| Formula | Symmetry | Case | Method | Result | observed |
|---|---|---|---|---|---|
| BiGaO3 | Cm | - | r2SCAN+rVV10 | volume 13 A^3/atom | - |
| LiNi2FeO4 | Pmm2 | - | r2SCAN+U | maximum local moment m_max 3.92 μ_B; magnetization 0.00 T; E(lowest non-FM order) − E(FM) -118 meV per magnetic atom | - |
| K2AgCuO4 | Pmmm | - | r2SCAN+rVV10 | modulus of rigidity (G) 28 GPa; E 72 GPa | - |
| Cs2Rh3Hg3Pb4 | P6/mmm | - | r²SCAN | net magnetization 0.0 μB per atom | - |
| CsH4F5 | I-4 | - | HSE | calculated min. direct gap 9.78 eV | - |
| MgTa3H5 | Cm | compare: mixture | PBEsol against the same mixture | PBEsol energy relative to the mixture of competing phases -7 meV/atom | - |
| Be4MoN4 | P63/mmc | - | r²SCAN | net magnetization 0.0 μB per atom | - |
| BaSe | P63/mmc | - | HSE | calculated min. direct gap 3.30 eV | BaSe (NaCl structure, Fm-3m): smallest direct gap = 3.66 eV (2 K, at X) |
| tetragonal BiOCl | P4/nmm | - | r²SCAN | theoretical density 7.52 g/cm3; E_compound − E_competing phases -98 meV/atom; E_coh 3.56 eV atom⁻¹ | density = 7.72 g/cm³ (bismoclite) |
| ScCrF6 | Fm-3m | - | r²SCAN | calculated min. direct gap 3.32 eV | - |
| FeVO3 | R-3 | - | PBEsol+U | clamped-ion dielectric permittivity ε(∞) 12.14; lowest zone-centre optical mode frequency 179 cm^-1; highest zone-centre phonon wavenumber with the longitudinal-optical (LO) correction 620 cm^-1 | - |
| SbCH3Cl2 | P21/m | - | r2SCAN+rVV10 | enthalpy of formation -0.5 eV atom⁻¹ | - |